{"formula": "a-InGaZnO4 (cooling rate 270 K/ps)", "case": "O atom (of a hydroxyl; neighbours Ga at 1.89 Å (which has 4 O), Zn at 2.00 Å (4 O), In at 2.48 Å (6 O); H at 1.017 Å; 1.02 Å from the defect) at interstitial H (charge +1; as a hydroxyl; nearest metals Zn at 2.4 Å, In at 2.6 Å, Ga at 2.6 Å, In at 2.8 Å and In at 2.9 Å), 1 eV broadening, energies calibrated against the measured ZnO peak", "xc": "r2SCAN with a full core hole", "remark": "not checked against measurements; a learned potential made the glass", "peak cross-section of the O K-edge absorption (1st of 2 peaks) [Mb]": 1.12, "peak cross-section of the O K-edge absorption (2nd of 2 peaks) [Mb]": 1.38}